{"compound": "ordered Na0.5Li0.5Cl", "space_group": "P4/mmm, #123", "method": "DFT (r2SCAN)", "calculated density [g cm⁻³]": 2.13, "E_compound − E_competing phases [meV atom⁻¹]": 34, "crystal binding energy relative to isolated atoms [eV atom⁻¹]": 3.36}
{"compound": "TiSnO3", "space_group": "P-31m", "method": "hybrid DFT (HSE06)", "calculated Eg^dir [eV]": 3.35}
{"compound": "MgZrIr2", "space_group": "Fm-3m", "method": "phonons alone in PBEsol, at 300 K", "electron λ_mfp(300 K) [nm]": 88.5}
{"compound": "tungsten thiotetrabromide (WSBr4)", "space_group": "I4, #79", "method": "r2SCAN+rVV10", "formation energy [eV atom⁻¹]": -0.55}
{"compound": "LiN2", "space_group": "P6_3/mmc, #194", "method": "DFT (PBEsol)", "electrical resistivity at 300 K [uOhm cm]": 29.6}
{"compound": "Ag2O3", "space_group": "Fdd2", "experiment": "density = 7.084 g/cm³", "method": "DFT (r2SCAN)", "calculated density [g cm⁻³]": 7.00, "E_compound − E_competing phases [meV atom⁻¹]": 86, "crystal binding energy relative to isolated atoms [eV atom⁻¹]": 2.90}
{"compound": "tungsten oxytribromide (WOBr3)", "space_group": "C2/m, #12", "method": "DFT (r2SCAN)", "optical permittivity ε_opt": 5.68, "frequency of the lowest-lying optical mode [cm⁻¹]": 23, "highest zone-centre vibrational frequency including the LO shift [cm⁻¹]": 746, "largest principal refractive index": 2.69, "maximum principal value of the tungsten Born effective charge tensor [e]": 11.49}
{"compound": "B2 AlIr", "method": "DFT (PBEsol)", "phonon-limited resistivity along the most conductive direction at room temperature, including spin-orbit coupling [uOhm cm]": 4.66, "maximum-to-minimum directional resistivity ratio including the spin-orbit interaction": 1, "ρph(77 K) from Ziman's formula (SOC included) [uOhm cm]": 0.72, "phonon-limited temperature coefficient of resistivity α (300 K, SOC included) [% per K]": 0.378, "τ_Drude (300 K, SOC) [fs]": 65.6, "ħω_p (PBEsol+SOC) [eV]": 4.00}